With r2SCAN meta-GGA, we obtain for CoPt2NiSi4 (Pm, monoclinic) (-3% biaxial strain in the (010) plane) a computed E_gap of 0.00 eV.

Calculations on InB3Al2N6 (P3m1, trigonal) with HSE06 hybrid DFT yield a computed E_gap of 1.80 eV.

Calculations on NiCo3Si8 (Cmmm) with WC yield a computed E_gap of 0.00 eV.

With r²SCAN+D3(BJ), we obtain for NbW3S8 (Pmm2) a computed E_gap of 0.00 eV.

Calculations on WS2 (P63/mmc, hexagonal) with HSE06 hybrid DFT yield a computed E_gap of 1.42 eV. Measurements on it find a band gap of 1.4 eV (2H, bulk, indirect).

With HSEsol, we obtain for ordered AlSb0.75As0.25 (P-43m, cubic) a computed E_gap of 1.45 eV.

Calculations on GeS2 (P42/nmc) (-1.5% biaxial strain in the (001) plane) with GW (G0W0@PBE) yield a computed E_gap of 2.32 eV. In the lab, unstrained GeS2 (amorphous) shows an optical gap of 3.2 eV (298 K, approximate).

With HSE06 hybrid DFT, we obtain for ordered Sn0.25Si0.75O2 (Immm, orthorhombic) (-1.5% biaxial strain in the (010) plane) a computed E_gap of 5.94 eV.